Simulation summary

crystal  space group  case  theory  longest distance from O to its first shell of neighbours [Å]  strain normal to the (010) plane [%]
Mg3ZnO4  C2/m  -0.8% biaxial strain in the (010) plane  r2SCAN  2.134  0.426